Simulation summary

Crystal, Space group, Method, Enthalpy of formation [eV atom⁻¹]
triclinic Be2BO6N, "P1, no. 1", r²SCAN, -1.9